Computed values

Crystal	Symmetry	System	Method	Result
intermetallic Ir4Al	-	(100)-oriented film, parent-cubic {310} orientation, thickness of about 9 Å, with replacement of the outermost iridium by platinum	HSE12s	electronic density of states near the Fermi level (within about 0.2 eV) 0.539 states/eV per atom
At2Br	C2	free-standing 2D crystal, 4 ML	r²SCAN+rVV10	ionization energy 6.15 eV